1. Ag12CuIn3 in P4/mmm, -1.2% uniaxial strain along [110]: DFT-PBEsol volume 17.1 Å³/atom
2. W6Mo in C2/m, No. 12, at 6 GPa: PET-MAD-S 1.6 (machine-learned potential) volume 15.5 Å³/atom
3. Zn2PtGe in P63/mmc, No. 194, -1.5% biaxial strain in the (0001) plane: DFT-r2SCAN volume 15.5 Å³/atom
4. Sr2CaPBi in P4/mmm, No. 123, at 6 GPa: r2SCAN+D4 volume 31.4 Å³/atom